Simulation summary

compound; case; functional; remark; electronic reaction energy [eV]; reaction free energy with each gas at 1 bar (200 °C) [eV]; reaction free energy with each gas at 1 bar (300 °C) [eV]; reaction free energy with each gas at 1 bar (400 °C) [eV]
reaction Mo(acac)3(g) + 3/2 Si2H6(g) → Mo(s) + 3 SiH3OC(CH3)(CHC(CH3)(O))(g); acac: acetylacetonate; optB88-vdW//rev-vdW-DF2; this method missed its lab check, putting depositions too far uphill; -0.05; -0.46; -0.56; -0.66